[r2SCAN] rhombohedral PbCdTe₂ (space group R3m, no. 160): directionally averaged hole effective mass (harmonic mean) = 0.595 m_e
[LDA] hexagonal HgS (mercury(II) sulfide) (space group P6₃mc, no. 186): E_f = -0.2 eV/atom; vs measured: HgS (α, P3121): formation enthalpy -58 kJ/mol
[PBEsol] orthorhombic CrTaNbC₃ (space group Amm2, no. 38), FM state: lattice constant a = 4.376 Å, b-axis lattice constant = 4.370 Å, c = 12.98 Å, density = 9.685 g/cc, average nearest-neighbor distance = 2.121 Å
[LDA] monoclinic ordered In₀.₂₅Ga₀.₇₅N (space group Pm, no. 6): atomic volume = 12 Å^3/atom